(110)Si/SiO₂ structure (model no. 2), mean line of the regular Si atoms inside the amorphous SiO2 in a stack
functional: PBEsol ΔSCF on HSE06 geometries
remark: one small model of the interface; the frozen core made Si's shifts 12% too large in test molecules; includes this model's interface dipole
Si 2p chemical shift from the average binding energy in the bulk-like region of the elemental Si: 3.74 eV